CsScMnBr6 in P312, no. 149
functional: HSE
maximum local spin moment: 4.670 Bohr magnetons

MgVO2 in C2/m, no. 12
functional: GGA-PBEsol
maximum local spin moment: 1.944 Bohr magnetons